* Fe₅Co₂Pd₂Ni (Amm2), ε = +2% along [100], all other strain components zero: PBEsol net moment 1.87 μB per atom